{"formula": "Hf1 O2", "sg": "Pca2₁", "case": "indium-for-hafnium substitution, charge 0, spin 1/2, about C1 symmetry, nucleus: Hf with 7 O at 2.09 to 2.24 Å, 3.54 Å from the atom with the most spin", "xc": "PBEsol on HSE06 geometries", "remark": "a lower, rearranged state exists; the electron may be partly the host's own; the isotropic part lacks core polarization", "A_iso(¹⁷⁷Hf) [MHz]": -10.6, "axial part (A∥ − A_iso)/2 of the ¹⁷⁷Hf hyperfine tensor [MHz]": -0.26}